DFT results

According to rev-vdW-DF2, the reaction Cu(CH3CH(CH2)NC(CH3)NCH(CH3)CH3)* → Cu* + CH3CH(CH2)NC(CH3)NCH(CH3)CH3* on Al-terminated θ-CuAl2(001) (remark: the saddle has no imaginary mode on a rigid slab; the surface itself rearranges) has a TS Cu···N distance (bond cleavage) of 2.86 angstrom, a Q_ads^TS (Bader, net) of -2.32 e and a zero-point energy correction to the forward activation energy of -0.01 eV.